Task: estimate the r²SCAN+rVV10 result for a top Cr atom (originally bonded to 5 F) carrying 3 CH3 (the surface has 3 F fewer) on fivefold-coordinated site on CrF3(01-12) (in-plane supercell area: 1.27 nm2) (remark: a state may be metastable; includes a rearrangement of the surface).
Answer: Bader net atomic charge (NAC) of Cr 1.62 e, combined Bader charge of the ligands -1.01 e, outward shift of the Cr atom 1.46 Å, d_min(Cr–surface) 1.88 Å and CN of Cr to the surface (remaining bonds, excluding ligands) 2